Compound	Space group	Case	Functional	Result
Na6LiBa2	C2/m	(13-1) surface	r²SCAN+rVV10	work function 2.69 eV
PmSe	Fm-3m	-	r²SCAN	elongation of the Wulff polyhedron 1; flatness of the equilibrium crystal shape 1; area-averaged γ of the equilibrium crystal shape (ECS) 0.50 J/m²; 5 nm particle formation energy -1.984 eV/atom
Hf₂ZrN₄	Cmcm, no. 63	-	HSE06	theoretical smallest direct gap 1.00 eV
Si₃As₄	I-42m, no. 121	-	r²SCAN+rVV10	magnetization M 0.00 μB/atom
BaAg₂In₂	Pnma, no. 62	-	r²SCAN	magnetization M 0.00 μB/atom
BaMnCuAs2	P4/nmm	-	r²SCAN	volumetric mass density 6.07 g/cm³; signed distance to the hull of all other phases (positive above) 12 meV/atom; cohesive energy E_c 3.78 eV/atom; Fermi-level density of states 0.29 per eV per atom
(20-21) YCo₃B₂ surface	P6/mmm, no. 191	non-spin-polarized	RPBE	surface energy 1.99 J/m²
Ni5Pt2	C2/m	(112) surface	r²SCAN	surface energy 1.88 J/m²